Calculated properties

Task: estimate the r2SCAN+rVV10 result for trigonal GeSb₄Te₇ (uniaxial strain ε = +0.8% along [1-100]).
Answer: mean transverse normal strain -0.258 %

Task: estimate the r2SCAN result for SrPdAuSi2 in I-4m2 (-1.2% uniaxial strain along [110]).
Answer: mean transverse normal strain 0.413 %

Task: estimate the r2SCAN result for NaBrF₂ in P6₃/mmc (uniaxial strain ε = -1% along [0001]).
Answer: mean transverse normal strain 0.410 %

Q: What does rVV10 give for 1T-NbSe₂ (uniaxial strain ε = +1.5% along [1-100])?
A: The mean transverse normal strain is -0.362 %.

Q: What does HSE06 give for Ag₂CdSiSe₄ in I-42m (uniaxial strain ε = +0.5% along [001])?
A: The mean transverse normal strain is -0.192 %.

Q: What does r2SCAN give for InGa₄As₂Sb₃ in R3m (uniaxial strain ε = -1.5% along [0001])?
A: The mean transverse normal strain is 0.304 %.

Task: estimate the r2SCAN+D3(BJ) result for 3R-TaS2 in R3m (-3% uniaxial strain along [0001]).
Answer: mean transverse normal strain 0.094 %

Q: What does r2SCAN give for Y₂FeZnC in P4/mmm (uniaxial strain ε = +1.2% along [110])?
A: The mean transverse normal strain is -0.352 %.

Task: estimate the r2SCAN result for MgCdS2 in P3m1 (-2% uniaxial strain along [1-100]).
Answer: mean transverse normal strain 0.710 %

Q: What does r2SCAN give for YScIn₂N₄ in P4mm (uniaxial strain ε = -1% along [001])?
A: The mean transverse normal strain is 0.326 %.

Q: What does r2SCAN+D3(BJ) give for HfTi₄S₄Se₆ in P3m1 (uniaxial strain ε = -3.6% along [1-100])?
A: The mean transverse normal strain is 0.736 %.

Q: What does r2SCAN give for In₃N₂P in P3m1 (uniaxial strain ε = +1% along [11-20])?
A: The mean transverse normal strain is -0.310 %.